{"formula": "In_P point defect near the Al2O3/In-terminated InP(001) heterointerface", "case": "4.7 Å into the InP from interface 2, the lower cation-terminated (001) face of InP against Al2O3, at a site bonded to 4 In", "xc": "TASK", "remark": "one site in one model; shallow levels aren't counted; includes a wider rearrangement of the stack", "equilibrium trap charge state with the Fermi level at Ev of InP [e]": 3, "most stable defect charge when the Fermi energy is at the bottom of the InP conduction band [e]": -2}